According to HSE06+D3, KInTe2 (I4/mcm) has a formation energy of -0.85 eV per atom.